## luzonite-type In0.25Ga0.75N
PBE results
remark: doubtful: it includes the strain energy of another functional's geometry
alloy formation enthalpy from the F-43m parent compounds InN and GaN: 30.22 meV per atom

## ordered In0.75Ga0.25N (P-43m, #215)
GFN1-xTB (tight binding) results
alloy formation enthalpy from the F-43m parent compounds InN and GaN: -39.75 meV per atom